We ran MACE-MPA-0 (machine-learned potential) on GaO [Immm] and found that its Hill-averaged shear modulus GH is 44.02 GPa, its VRH Young's modulus is 113.5 GPa, its polycrystalline Poisson's ratio ν (Hill average) is 0.289, its longitudinal sound speed in the polycrystalline material is 5.306 km/s, its transverse wave speed cT in a polycrystalline solid is 2.890 km/s and its Debye temperature derived from elastic moduli is 403.1 K.

We ran PET-OMAD-S (machine-learned potential) on Zr3Ti2TaN6 [C2/m] and found that its Hill-averaged shear modulus GH is 124.6 GPa, its VRH Young's modulus is 320.9 GPa, its polycrystalline Poisson's ratio ν (Hill average) is 0.287, its longitudinal sound speed in the polycrystalline material is 7.146 km/s, its transverse wave speed cT in a polycrystalline solid is 3.902 km/s and its Debye temperature derived from elastic moduli is 587.5 K.